DFT results

MnIrPtAl in F-43m, cubic by DFT (LDA) → magnetization M 1.09 μB/atom